Computed values

Task: estimate the GFN1-xTB (tight binding) result for c-boron arsenide (+1.5% uniaxial strain parallel to [111]).
Answer: conduction-band effective mass 0.36 m0